With r²SCAN, we obtain for orthorhombic intermetallic MnCo$_{5}$Pt$_{4}$ (Cmcm) a density of 14.27 g/cm^3, a formation energy with respect to competing phases of 79 meV per atom, an atomization energy per atom of 5.15 eV/atom and a total DOS at the Fermi energy of 0.58 per eV per atom.

Calculations on O3-NaScO$_{2}$ with DD-r2SCANH yield a calculated bandgap energy of 7.3 eV.

With GGA-PBEsol, we obtain for RbNaHo2O4 (P-6m2) a density of 6.82 g/cm^3.

Calculations on the trigonal intermetallic WRu (0001) surface (P-3m1) with r²SCAN yield a r2SCAN-calculated energy of nondissociative adsorption of H$_{2}$O of -0.41 eV.

With r²SCAN, we obtain for Be2MnN2 (P-3m1) a shear modulus G of 115 GPa and an elastic modulus of 290 GPa.

Calculations on orthorhombic intermetallic Y$_{16}$Sn$_{15}$ (Pmm2) (spin-unpolarized) with r²SCAN yield a ΔE$_{f}$ of -0.8 eV/atom.

Calculations on tetragonal magnesium beryllium carbide MgBeC (P4/nmm) with r2SCAN+rVV10 yield a bulk modulus B$_{0}$ of 146 GPa.

Calculations on rhombohedral cesium lanthanum iridium oxide Cs$_{10}$LaIr$_{9}$O$_{30}$ (R-3m) with r²SCAN yield an area-weighted mean surface energy from the Wulff construction of 0.38 J m-2, a fraction of the Wulff shape covered by the predominant {hkl} family of 60 %, a flatness of the Wulff construction of 1, an elongation of the Wulff polyhedron of 2.66, a Wadell sphericity of the Wulff polyhedron of 0.81 and a formation energy of a 5-nanometer particle of -1.271 eV/atom.

With HSE, we obtain for scrutinyite (PbO$_{2}$) a ΔE$_{f}$ of -0.7 eV/atom. Measurements on it find a formation enthalpy of -0.9183 eV/atom (α, 298 K).

Calculations on cubic calcium cadmium sulfide Ca$_{3}$CdS$_{4}$ (Pm-3m) with r²SCAN yield a density of 3.34 g/cm^3, a formation energy with respect to competing phases of 38 meV per atom and an atomization energy per atom of 4.40 eV/atom.

With vdW-DF3-opt2, we obtain for Nb4SiS8F3 (R3m) an average volume per atom of 21 A^3/atom.

With r²SCAN, we obtain for rhombohedral BaPbAl$_{4}$O$_{2}$(BO$_{3}$)$_{4}$ (R-3) a bulk modulus B$_{0}$ of 103 GPa.

With r²SCAN, we obtain for the orthorhombic intermetallic La$_{2}$Pt (201) surface (Pnma) a surface formation energy of 0.7 J m-2.

Calculations on monoclinic LiCa$_{2}$Mg$_{2}$AlN$_{4}$ (C2/m) with r²SCAN yield a shear modulus G of 86 GPa and an elastic modulus of 205 GPa.

With r²SCAN, we obtain for tetragonal Th$_{3}$SbN$_{3}$ (P4$_{2}$/mnm) a density of 9.37 g/cm^3, a formation energy with respect to competing phases of 25 meV per atom and an atomization energy per atom of 6.75 eV/atom.

With r2SCAN+rVV10 with independent particles and HSE06's gap, we obtain for trigonal MgZn$_{3}$TeS$_{3}$ (P3m1) (gap: HSE06, wavelength: 589, thickness: 500) a variation of the optical absorption onset with polarisation of 0.42 eV, a linear absorption coefficient at a wavelength of 589 nm of 0.31 per μm, a theoretical maximum solar cell efficiency for a film 500 nm thick of 8.5 % and an ion-clamped dielectric constant within the independent-particle approximation (IPA) of 5.56.